Within PBE+D3(BJ), Ga2TeSe (space group P-3m1) is found to have a bulk modulus K of 29 GPa.
Ni3Ga (space group Pm-3m) (on the lattice of Ni3Si) was studied in GGA-PBE, where its bulk modulus K equals 245 GPa.
HfTiSO (space group P3m1) was studied in SevenNet-0 (machine-learned potential), where its bulk modulus K equals 100 GPa.
PbZnI4 (space group R-3m) was studied in PBE+D3(BJ), where its bulk modulus K equals 16 GPa.
Within GGA-PBE, MgInAlO4 (space group R3m) is found to have a bulk modulus K of 157 GPa.
Within GFN1-xTB (tight binding), WMo3S8 (space group P-6m2) (remark: doubtful: it relaxed to a cell whose proportions differ from the given one's by over 8%) is found to have a bulk modulus K of 56 GPa.
Within rev-vdW-DF2, B2NP (space group P-6m2) is found to have a bulk modulus K of 90 GPa.
YSc2InN4 (space group I4/mmm) was studied in DFT-LDA, where its bulk modulus K equals 203 GPa.